DFT results

compound & symmetry & functional & remark & result \\
\hline
scheelite-type silver periodate & - & DFT (r2SCAN) & - & ∂Eg/∂p -73.3 meV/GPa; calculated dE_g/d ln V 3.81 eV; calculated aV (lowest direct gap) 3.79 eV; bulk modulus of elasticity 52.0 GPa \\
VFeCl₆ & C2/c, #15 & r2SCAN+U+rVV10 & - & ∂Eg/∂p -55.3 meV/GPa; calculated dE_g/d ln V 0.96 eV; calculated aV (lowest direct gap) 0.91 eV; normalized volume derivative of the magnetic moment, (V/M)(dM/dV) 0.07; bulk modulus of elasticity 17.3 GPa \\
MnAlO3 & P-1 & r2SCAN+U & - & ∂Eg/∂p -4.1 meV/GPa; calculated dE_g/d ln V 0.84 eV; calculated aV (lowest direct gap) 1.21 eV; normalized volume derivative of the magnetic moment, (V/M)(dM/dV) 0.27; bulk modulus of elasticity 206 GPa \\
Cd₃Tb₂Ba₄S₁₀ & Cmc2₁, #36 & r2SCAN+rVV10 & 4f levels left out & ∂Eg/∂p -69.1 meV/GPa; calculated dE_g/d ln V 3.59 eV; calculated aV (lowest direct gap) 2.25 eV; bulk modulus of elasticity 52.0 GPa \\
KI₂ & C2/m, #12 & r2SCAN+rVV10 & - & ∂Eg/∂p -138 meV/GPa; calculated dE_g/d ln V 1.45 eV; calculated aV (lowest direct gap) 1.18 eV; bulk modulus of elasticity 10.6 GPa \\
BaCrAsO6 & P312 & r2SCAN+U & - & ∂Eg/∂p 8.5 meV/GPa; calculated dE_g/d ln V -0.85 eV; calculated aV (lowest direct gap) -1.00 eV; normalized volume derivative of the magnetic moment, (V/M)(dM/dV) 0.56; bulk modulus of elasticity 100 GPa \\
bromine nitrate & P2₁2₁2₁, #19 & r2SCAN+rVV10 & - & ∂Eg/∂p 17.9 meV/GPa; calculated dE_g/d ln V -0.24 eV; calculated aV (lowest direct gap) -0.44 eV; bulk modulus of elasticity 13.5 GPa \\
BaWN3 & C2/m & DFT (r2SCAN) & - & ∂Eg/∂p 5.2 meV/GPa; calculated dE_g/d ln V -0.58 eV; calculated aV (lowest direct gap) -0.24 eV; bulk modulus of elasticity 112 GPa \\
BaCaCr2O8 & P-3m1 & DFT (r2SCAN) & - & ∂Eg/∂p 4.9 meV/GPa; calculated dE_g/d ln V -0.27 eV; calculated aV (lowest direct gap) -0.27 eV; bulk modulus of elasticity 55.0 GPa \\
BaCdPF & P4/nmm & DFT (r2SCAN) & - & ∂Eg/∂p -3.4 meV/GPa; calculated dE_g/d ln V 0.18 eV; calculated aV (lowest direct gap) 0.18 eV; bulk modulus of elasticity 52.1 GPa \\
rhenium nitride tetrachloride & I4, #79 & r2SCAN+rVV10 & - & ∂Eg/∂p -84.0 meV/GPa; calculated dE_g/d ln V 1.30 eV; calculated aV (lowest direct gap) 0.80 eV; bulk modulus of elasticity 15.5 GPa \\
VBa₂N₃ & Cmce, #64 & DFT (r2SCAN) & - & ∂Eg/∂p 28.0 meV/GPa; calculated dE_g/d ln V -2.25 eV; calculated aV (lowest direct gap) -2.25 eV; bulk modulus of elasticity 80.3 GPa \\